Compound & System & Method & Remark & Result \\
\hline
amorphous Ga2O3 & O atom (neighbours Ga at 1.84 Å (which has 4 O), Ga at 1.94 Å (6 O), Ga at 2.02 Å (6 O), Ga at 2.22 Å (5 O)), defect-free, quenched sample 8, 1 eV broadening, energy scale calibrated to ZnO's measured peak & LAK with a full core hole on r2SCAN geometries & such values missed their lab check; a learned potential made the glass & O K-edge onset energy (σ = 0.25 Mb) 533.08 eV; O K-edge XAS centroid (528–548 eV) 539.21 eV; oxygen K-edge absorption peak energy (1st of 2 peaks) 535.4 eV; O K-edge NEXAFS peak energy (2nd peak out of 2) 539.8 eV \\
amorphous InGaZnO4 of low density (4.75 g/cm³) & O atom (neighbours Ga at 1.89 Å (which has 5 O), Zn at 1.97 Å (4 O), In at 2.04 Å (5 O)), defect-free, quenched sample 7, 1 eV broadening, energy scale calibrated to ZnO's measured peak & LAK with a full core hole on r2SCAN geometries & such values missed their lab check; a learned potential made the glass & O K-edge onset energy (σ = 0.25 Mb) 531.52 eV; O K-edge XAS centroid (528–548 eV) 538.91 eV; oxygen K-edge absorption peak energy (1st of 5 peaks) 533.2 eV; O K-edge NEXAFS peak energy (2nd peak out of 5) 534.8 eV; hν at O K-edge XAS peak 3 of 5 539.2 eV; E_peak (O K-edge XAS, peak 4 of 5) 542.4 eV \\
amorphous multicomponent oxide with In, Ga and Zn cations in a mole ratio of 3:1:2 & O atom (neighbours Zn at 2.01 Å (which has 4 O), In at 2.09 Å (5 O), In at 2.14 Å (6 O)), defect-free, melt-quenched sample 7, broadened by 1 eV, energy scale aligned to the experimental peak of ZnO & r2SCAN with a full core hole & such values missed their lab check; a learned potential made the glass & O K-edge onset energy (σ = 0.25 Mb) 530.94 eV; O K-edge XAS centroid (528–548 eV) 538.20 eV; oxygen K-edge absorption peak energy (1st of 3 peaks) 533.7 eV; O K-edge NEXAFS peak energy (2nd peak out of 3) 537.6 eV; hν at O K-edge XAS peak 3 of 3 542.4 eV \\
non-crystalline Ga-Zn oxide of metal composition Ga:Zn = 2:1 & O atom (neighbours Ga at 1.82 Å (which has 4 O), Ga at 1.91 Å (4 O), Ga at 1.92 Å (4 O); 1.72 Å from the defect) at an O vacancy (charge +2; the missing O was bonded to 2 Ga and 1 Zn; nearest metals Ga at 1.8 Å, Zn at 2.3 Å, Ga at 2.4 Å, Ga at 3.1 Å and Ga at 3.1 Å), broadened by 1 eV, energy scale aligned to the experimental peak of ZnO & r2SCAN with half a core hole & such values missed their lab check; a learned potential made the glass & O K-edge onset energy (σ = 0.25 Mb) 533.06 eV; O K-edge XAS centroid (528–548 eV) 539.15 eV; energy of the sole O K-edge XANES peak 534.7 eV \\
amorphous multicomponent oxide with In, Ga and Zn cations in a mole ratio of 1:4:1 & O atom (neighbours Ga at 1.79 Å (which has 4 O), Ga at 1.84 Å (4 O), Ga at 1.93 Å (5 O); 2.23 Å from the defect) at an O vacancy (charge +2; the missing O was bonded to 3 Ga; nearest metals Ga at 2.4 Å, Ga at 2.7 Å, Ga at 2.9 Å, Ga at 3.3 Å and Ga at 3.5 Å), broadened by 1 eV, energy scale aligned to the experimental peak of ZnO & r2SCAN with a full core hole & such values missed their lab check; a learned potential made the glass & O K-edge onset energy (σ = 0.25 Mb) 533.15 eV; O K-edge XAS centroid (528–548 eV) 539.00 eV; oxygen K-edge absorption peak energy (1st of 3 peaks) 535.0 eV; O K-edge NEXAFS peak energy (2nd peak out of 3) 536.6 eV; hν at O K-edge XAS peak 3 of 3 541.1 eV \\
amorphous In-Ga-Zn oxide (In:Ga:Zn = 3:2:1) & O atom (neighbours Ga at 1.84 Å (which has 4 O), In at 2.11 Å (6 O), In at 2.14 Å (5 O); 2.73 Å from the defect) at an O vacancy (charge 0; the missing O was bonded to 1 In and 2 Ga; nearest metals In at 1.7 Å, Ga at 1.8 Å, Ga at 2.6 Å, Ga at 3.1 Å and In at 3.8 Å), 1 eV broadening, energy scale calibrated to ZnO's measured peak & LAK with a full core hole on r2SCAN geometries & such values missed their lab check; a learned potential made the glass & O K-edge onset energy (σ = 0.25 Mb) 531.69 eV; O K-edge XAS centroid (528–548 eV) 538.43 eV; oxygen K-edge absorption peak energy (1st of 5 peaks) 533.4 eV; O K-edge NEXAFS peak energy (2nd peak out of 5) 535.5 eV; hν at O K-edge XAS peak 3 of 5 540.9 eV; E_peak (O K-edge XAS, peak 4 of 5) 543.1 eV \\
non-crystalline In-Ga oxide of metal composition In:Ga = 3:1 & O atom (neighbours Ga at 1.86 Å (which has 5 O), In at 2.02 Å (4 O), In at 2.20 Å (6 O)), defect-free, melt-quenched sample 7, broadened by 1 eV, energy scale aligned to the experimental peak of ZnO & r2SCAN with a full core hole & such values missed their lab check; a learned potential made the glass & O K-edge onset energy (σ = 0.25 Mb) 531.21 eV; O K-edge XAS centroid (528–548 eV) 538.43 eV; oxygen K-edge absorption peak energy (1st of 3 peaks) 533.0 eV; O K-edge NEXAFS peak energy (2nd peak out of 3) 535.8 eV; hν at O K-edge XAS peak 3 of 3 540.2 eV \\
non-crystalline Ga-Zn oxide of metal composition Ga:Zn = 1:1 & O atom (neighbours Ga at 1.87 Å (which has 4 O), Ga at 1.93 Å (3 O), Zn at 2.10 Å (4 O); 2.94 Å from the defect) at an O vacancy (charge 0; the missing O was bonded to 2 Ga and 1 Zn; nearest metals Ga at 1.2 Å, Ga at 1.6 Å, Zn at 2.1 Å, Zn at 2.8 Å and Ga at 3.2 Å), broadened by 1 eV, energy scale aligned to the experimental peak of ZnO & r2SCAN with half a core hole & such values missed their lab check; a learned potential made the glass & O K-edge onset energy (σ = 0.25 Mb) 532.28 eV; O K-edge XAS centroid (528–548 eV) 538.72 eV; oxygen K-edge absorption peak energy (1st of 4 peaks) 534.8 eV; O K-edge NEXAFS peak energy (2nd peak out of 4) 537.5 eV; hν at O K-edge XAS peak 3 of 4 539.4 eV; E_peak (O K-edge XAS, peak 4 of 4) 546.9 eV \\
non-crystalline In-Zn oxide of metal composition In:Zn = 2:1 & O atom (of a hydroxyl; neighbours Zn at 2.00 Å (which has 4 O), In at 2.18 Å (6 O), In at 2.26 Å (6 O); H at 1.011 Å; 1.01 Å from the defect) at interstitial H (charge +1; as a hydroxyl; nearest metals Zn at 2.3 Å, In at 2.6 Å, In at 2.7 Å, In at 2.8 Å and In at 2.8 Å), broadened by 1 eV, energy scale aligned to the experimental peak of ZnO & r2SCAN with half a core hole & such values missed their lab check; a learned potential made the glass & O K-edge onset energy (σ = 0.25 Mb) 533.56 eV; O K-edge XAS centroid (528–548 eV) 540.23 eV; oxygen K-edge absorption peak energy (1st of 2 peaks) 537.5 eV; O K-edge NEXAFS peak energy (2nd peak out of 2) 541.7 eV \\
amorphous multicomponent oxide with In, Ga and Zn cations in a mole ratio of 1:3:2 & O atom (neighbours Ga at 1.91 Å (which has 4 O), Zn at 1.97 Å (3 O), Zn at 2.15 Å (4 O), In at 2.16 Å (5 O)), defect-free, melt-quenched sample 8, broadened by 1 eV, energy scale aligned to the experimental peak of ZnO & r2SCAN with a full core hole & such values missed their lab check; a learned potential made the glass & O K-edge onset energy (σ = 0.25 Mb) 532.36 eV; O K-edge XAS centroid (528–548 eV) 538.54 eV; energy of the sole O K-edge XANES peak 533.9 eV \\
non-crystalline In-Ga oxide of metal composition In:Ga = 1:5 & O atom (neighbours Ga at 1.85 Å (which has 4 O), Ga at 1.89 Å (4 O), Ga at 1.89 Å (4 O)), defect-free, melt-quenched sample 4, broadened by 1 eV, energy scale aligned to the experimental peak of ZnO & LAK with a full core hole on r2SCAN geometries & such values missed their lab check; a learned potential made the glass & O K-edge onset energy (σ = 0.25 Mb) 532.97 eV; O K-edge XAS centroid (528–548 eV) 538.84 eV; oxygen K-edge absorption peak energy (1st of 3 peaks) 534.6 eV; O K-edge NEXAFS peak energy (2nd peak out of 3) 540.2 eV; hν at O K-edge XAS peak 3 of 3 545.9 eV \\
amorphous multicomponent oxide with In, Ga and Zn cations in a mole ratio of 2:1:3 & O atom (neighbours Ga at 1.81 Å (which has 4 O), Zn at 2.05 Å (4 O), In at 2.16 Å (6 O)), defect-free, melt-quenched sample 5, broadened by 1 eV, energy scale aligned to the experimental peak of ZnO & r2SCAN with half a core hole & such values missed their lab check; a learned potential made the glass & O K-edge onset energy (σ = 0.25 Mb) 531.43 eV; O K-edge XAS centroid (528–548 eV) 538.64 eV; energy of the sole O K-edge XANES peak 536.4 eV \\
amorphous multicomponent oxide with In, Ga and Zn cations in a mole ratio of 3:1:1 & O atom (neighbours Ga at 1.98 Å (which has 4 O), In at 2.05 Å (4 O), In at 2.06 Å (5 O), Zn at 2.11 Å (4 O); 1.87 Å from the defect) at an O vacancy (charge +2; the missing O was bonded to 3 In and 1 Zn; nearest metals Zn at 2.1 Å, In at 2.3 Å, In at 2.4 Å, In at 2.6 Å and Ga at 3.8 Å), broadened by 1 eV, energy scale aligned to the experimental peak of ZnO & r2SCAN with half a core hole & such values missed their lab check; a learned potential made the glass & O K-edge onset energy (σ = 0.25 Mb) 532.03 eV; O K-edge XAS centroid (528–548 eV) 538.72 eV; oxygen K-edge absorption peak energy (1st of 2 peaks) 535.4 eV; O K-edge NEXAFS peak energy (2nd peak out of 2) 537.5 eV \\
amorphous In-Ga-Zn oxide (In:Ga:Zn = 1:1:4) & random O atom, defect-free & r2SCAN with half a core hole & such values missed their lab check; a learned potential made the glass & O K-edge XANES onset at 0.25 Mb (mean of the 3 sites with 2 In and 2 Zn nearest neighbours, broadened by 1 eV, energy scale aligned to the measured ZnO peak) 531.43 eV; mean O K-edge absorption onset over the 3 sites bonded to 1 In, 2 Ga and 1 Zn (cross-section threshold 0.25 Mb, 1 eV broadening, calibrated to the measured ZnO peak) 532.30 eV; mean O K-edge absorption onset over the 6 sites bonded to 1 In, 1 Ga and 1 Zn (cross-section threshold 0.25 Mb, 1 eV broadening, calibrated to the measured ZnO peak) 531.82 eV; mean O K-edge absorption onset over the 4 sites bonded to 1 In, 1 Ga and 2 Zn (cross-section threshold 0.25 Mb, 1 eV broadening, calibrated to the measured ZnO peak) 531.97 eV \\
non-crystalline Ga-Zn oxide of metal composition Ga:Zn = 5:1 & O atom (neighbours Ga at 1.87 Å (which has 4 O), Ga at 1.92 Å (4 O), Ga at 1.92 Å (4 O); 2.08 Å from the defect) at an O vacancy (charge +2; the missing O was bonded to 4 Ga; nearest metals Ga at 2.0 Å, Ga at 2.1 Å, Ga at 2.3 Å, Ga at 2.4 Å and Ga at 3.6 Å), broadened by 1 eV, energy scale aligned to the experimental peak of ZnO & r2SCAN with half a core hole & such values missed their lab check; a learned potential made the glass & O K-edge onset energy (σ = 0.25 Mb) 533.14 eV; O K-edge XAS centroid (528–548 eV) 538.97 eV; oxygen K-edge absorption peak energy (1st of 2 peaks) 535.6 eV; O K-edge NEXAFS peak energy (2nd peak out of 2) 538.5 eV \\
amorphous In-Ga oxide (In:Ga = 1:1) & O atom (neighbours Ga at 1.86 Å (which has 4 O), In at 2.12 Å (5 O), In at 2.14 Å (5 O); 2.19 Å from the defect) at an O vacancy (charge +2; the missing O was bonded to 1 In and 2 Ga; nearest metals Ga at 1.8 Å, Ga at 2.3 Å, In at 2.5 Å, In at 3.1 Å and In at 3.4 Å), 1 eV broadening, energy scale calibrated to ZnO's measured peak & r2SCAN with half a core hole & such values missed their lab check; a learned potential made the glass & O K-edge onset energy (σ = 0.25 Mb) 531.82 eV; O K-edge XAS centroid (528–548 eV) 538.61 eV; oxygen K-edge absorption peak energy (1st of 4 peaks) 533.6 eV; O K-edge NEXAFS peak energy (2nd peak out of 4) 535.5 eV; hν at O K-edge XAS peak 3 of 4 544.7 eV; E_peak (O K-edge XAS, peak 4 of 4) 547.2 eV \\
amorphous multicomponent oxide with In, Ga and Zn cations in a mole ratio of 2:1:1 & O atom (of a hydroxyl; neighbours Zn at 2.06 Å (which has 4 O), In at 2.23 Å (5 O), In at 2.42 Å (6 O); H at 0.978 Å; 0.98 Å from the defect) at interstitial H (charge +1; as a hydroxyl; nearest metals Zn at 2.5 Å, In at 2.7 Å, In at 2.8 Å, In at 3.2 Å and In at 3.2 Å), broadened by 1 eV, energy scale aligned to the experimental peak of ZnO & r2SCAN with half a core hole & such values missed their lab check; a learned potential made the glass & O K-edge onset energy (σ = 0.25 Mb) 533.13 eV; O K-edge XAS centroid (528–548 eV) 539.75 eV; oxygen K-edge absorption peak energy (1st of 2 peaks) 538.5 eV; O K-edge NEXAFS peak energy (2nd peak out of 2) 544.3 eV \\
amorphous In-Ga oxide (In:Ga = 1:2) & O atom (neighbours Ga at 2.02 Å (which has 4 O), In at 2.10 Å (5 O), Ga at 2.20 Å (5 O), In at 2.23 Å (5 O); 2.4 Å from the defect) at an O vacancy (charge 0; the missing O was bonded to 3 In and 1 Ga; nearest metals Ga at 1.8 Å, In at 2.0 Å, In at 2.0 Å, In at 2.8 Å and In at 3.6 Å), 1 eV broadening, energy scale calibrated to ZnO's measured peak & r2SCAN with a full core hole & such values missed their lab check; a learned potential made the glass & O K-edge onset energy (σ = 0.25 Mb) 531.58 eV; O K-edge XAS centroid (528–548 eV) 538.24 eV; oxygen K-edge absorption peak energy (1st of 3 peaks) 533.2 eV; O K-edge NEXAFS peak energy (2nd peak out of 3) 540.7 eV; hν at O K-edge XAS peak 3 of 3 544.3 eV \\
amorphous multicomponent oxide with In, Ga and Zn cations in a mole ratio of 1:3:6 & O atom (neighbours Zn at 1.89 Å (which has 4 O), Zn at 1.89 Å (4 O), In at 2.02 Å (5 O)), defect-free, melt-quenched sample 7, broadened by 1 eV, energy scale aligned to the experimental peak of ZnO & LAK with a full core hole on r2SCAN geometries & such values missed their lab check; a learned potential made the glass & O K-edge onset energy (σ = 0.25 Mb) 531.55 eV; O K-edge XAS centroid (528–548 eV) 538.42 eV; oxygen K-edge absorption peak energy (1st of 2 peaks) 536.6 eV; O K-edge NEXAFS peak energy (2nd peak out of 2) 540.0 eV \\
amorphous In-Ga-Zn oxide (In:Ga:Zn = 2:3:1) & O atom (neighbours Ga at 1.90 Å (which has 3 O), Zn at 1.94 Å (4 O), In at 2.13 Å (5 O); 1.94 Å from the defect) at an O vacancy (charge 0; the missing O was bonded to 2 In, 1 Ga and 1 Zn; nearest metals Ga at 1.6 Å, In at 1.7 Å, Zn at 2.1 Å, In at 2.5 Å and In at 3.5 Å), 1 eV broadening, energy scale calibrated to ZnO's measured peak & r2SCAN with half a core hole & such values missed their lab check; a learned potential made the glass & O K-edge onset energy (σ = 0.25 Mb) 531.19 eV; O K-edge XAS centroid (528–548 eV) 538.26 eV; oxygen K-edge absorption peak energy (1st of 4 peaks) 533.1 eV; O K-edge NEXAFS peak energy (2nd peak out of 4) 535.7 eV; hν at O K-edge XAS peak 3 of 4 540.0 eV; E_peak (O K-edge XAS, peak 4 of 4) 545.5 eV \\
non-crystalline In-Zn oxide of metal composition In:Zn = 1:2 & random O atom, defects: none & r2SCAN with a full core hole & such values missed their lab check; a learned potential made the glass & O K-edge XANES onset at 0.25 Mb (mean of the 6 sites with 3 In and 1 Zn nearest neighbours, broadened by 1 eV, energy scale aligned to the measured ZnO peak) 531.66 eV; O K-edge XANES onset at 0.25 Mb (mean of the 19 sites with 1 In and 3 Zn nearest neighbours, broadened by 1 eV, energy scale aligned to the measured ZnO peak) 531.91 eV; onset energy E_onset of the O K absorption edge at 0.25 Mb (average of the 3 sites with a first coordination shell of 4 Zn, 1 eV broadening, calibrated against the measured ZnO peak) 532.23 eV; site-averaged O K-edge XANES centroid (56 sites, range 528–548 eV, broadening 1 eV, aligned to the experimental ZnO peak) 538.40 eV; lowest of 56 site-resolved oxygen K-edge absorption centroids (taken from 528 to 548 eV, spectra broadened by 1 eV and calibrated to the experimental ZnO peak) 537.83 eV; center of gravity of the O K-edge absorption spectrum between 528 and 548 eV (broadened by 1 eV, calibrated against the measured peak of ZnO, highest of 56 sites) 538.89 eV \\
amorphous multicomponent oxide with In, Ga and Zn cations in a mole ratio of 2:2:1 & O atom (of a hydroxyl; neighbours Ga at 1.87 Å (which has 4 O), Ga at 2.05 Å (5 O); H at 0.997 Å; 1.0 Å from the defect) at interstitial H (charge +1; as a hydroxyl; nearest metals Ga at 2.2 Å, Ga at 2.5 Å, Ga at 2.7 Å, In at 2.8 Å and Ga at 3.3 Å), broadened by 1 eV, energy scale aligned to the experimental peak of ZnO & r2SCAN with half a core hole & such values missed their lab check; a learned potential made the glass & O K-edge onset energy (σ = 0.25 Mb) 534.06 eV; O K-edge XAS centroid (528–548 eV) 540.33 eV; oxygen K-edge absorption peak energy (1st of 3 peaks) 536.5 eV; O K-edge NEXAFS peak energy (2nd peak out of 3) 539.3 eV; hν at O K-edge XAS peak 3 of 3 541.5 eV \\
non-crystalline In-Zn oxide of metal composition In:Zn = 5:1 & O atom (of a hydroxyl; neighbours Zn at 2.06 Å (which has 4 O), In at 2.23 Å (6 O), In at 2.28 Å (5 O); H at 0.982 Å; 0.98 Å from the defect) at interstitial H (charge +1; as a hydroxyl; nearest metals In at 2.4 Å, Zn at 2.5 Å, In at 2.6 Å, Zn at 2.9 Å and In at 3.2 Å), broadened by 1 eV, energy scale aligned to the experimental peak of ZnO & r2SCAN with half a core hole & such values missed their lab check; a learned potential made the glass & O K-edge onset energy (σ = 0.25 Mb) 533.35 eV; O K-edge XAS centroid (528–548 eV) 539.95 eV; oxygen K-edge absorption peak energy (1st of 2 peaks) 537.6 eV; O K-edge NEXAFS peak energy (2nd peak out of 2) 545.2 eV \\
non-crystalline In-Ga oxide of metal composition In:Ga = 2:1 & O atom (neighbours Ga at 1.83 Å (which has 4 O), Ga at 1.88 Å (4 O), In at 2.45 Å (7 O), In at 2.62 Å (6 O)), defect-free, melt-quenched sample 1, broadened by 1 eV, energy scale aligned to the experimental peak of ZnO & LAK with a full core hole on r2SCAN geometries & such values missed their lab check; a learned potential made the glass & O K-edge onset energy (σ = 0.25 Mb) 532.30 eV; O K-edge XAS centroid (528–548 eV) 538.60 eV; oxygen K-edge absorption peak energy (1st of 4 peaks) 534.0 eV; O K-edge NEXAFS peak energy (2nd peak out of 4) 537.2 eV; hν at O K-edge XAS peak 3 of 4 543.1 eV; E_peak (O K-edge XAS, peak 4 of 4) 545.8 eV \\
non-crystalline In-Zn oxide of metal composition In:Zn = 1:5 & O atom (neighbours Zn at 1.91 Å (which has 4 O), Zn at 1.94 Å (4 O), Zn at 1.95 Å (4 O), Zn at 2.11 Å (4 O)), defect-free, melt-quenched sample 4, broadened by 1 eV, energy scale aligned to the experimental peak of ZnO & r2SCAN with a full core hole & such values missed their lab check; a learned potential made the glass & O K-edge onset energy (σ = 0.25 Mb) 532.02 eV; O K-edge XAS centroid (528–548 eV) 538.55 eV; oxygen K-edge absorption peak energy (1st of 2 peaks) 535.5 eV; O K-edge NEXAFS peak energy (2nd peak out of 2) 537.4 eV \\
amorphous multicomponent oxide with In, Ga and Zn cations in a mole ratio of 1:2:1 & O atom (neighbours Zn at 1.94 Å (which has 4 O), Ga at 1.99 Å (4 O), In at 2.10 Å (4 O), Zn at 2.11 Å (5 O); 2.41 Å from the defect) at an O vacancy (charge +2; the missing O was bonded to 1 In, 1 Ga and 1 Zn; nearest metals Zn at 2.5 Å, In at 2.8 Å, Ga at 2.9 Å, Ga at 3.2 Å and Zn at 3.3 Å), broadened by 1 eV, energy scale aligned to the experimental peak of ZnO & r2SCAN with half a core hole & such values missed their lab check; a learned potential made the glass & O K-edge onset energy (σ = 0.25 Mb) 531.86 eV; O K-edge XAS centroid (528–548 eV) 538.94 eV; oxygen K-edge absorption peak energy (1st of 2 peaks) 535.4 eV; O K-edge NEXAFS peak energy (2nd peak out of 2) 542.6 eV \\
amorphous multicomponent oxide with In, Ga and Zn cations in a mole ratio of 2:1:2 & O atom (neighbours Zn at 1.95 Å (which has 4 O), Zn at 2.00 Å (4 O), Zn at 2.03 Å (5 O), In at 2.10 Å (5 O)), defect-free, melt-quenched sample 5, broadened by 1 eV, energy scale aligned to the experimental peak of ZnO & LAK with a full core hole on r2SCAN geometries & such values missed their lab check; a learned potential made the glass & O K-edge onset energy (σ = 0.25 Mb) 532.00 eV; O K-edge XAS centroid (528–548 eV) 538.63 eV; oxygen K-edge absorption peak energy (1st of 2 peaks) 534.6 eV; O K-edge NEXAFS peak energy (2nd peak out of 2) 539.5 eV \\
a-In2O3 & O atom (neighbours In at 2.08 Å (which has 5 O), In at 2.16 Å (5 O), In at 2.23 Å (5 O), In at 2.24 Å (4 O); 2.61 Å from the defect) at an O vacancy (charge 0; the missing O was bonded to 4 In; nearest metals In at 1.7 Å, In at 2.0 Å, In at 2.3 Å, In at 2.7 Å and In at 3.4 Å), broadened by 1 eV, energy scale aligned to the experimental peak of ZnO & r2SCAN with half a core hole & such values missed their lab check; a learned potential made the glass & O K-edge onset energy (σ = 0.25 Mb) 531.29 eV; O K-edge XAS centroid (528–548 eV) 538.52 eV; oxygen K-edge absorption peak energy (1st of 3 peaks) 532.9 eV; O K-edge NEXAFS peak energy (2nd peak out of 3) 539.7 eV; hν at O K-edge XAS peak 3 of 3 545.3 eV \\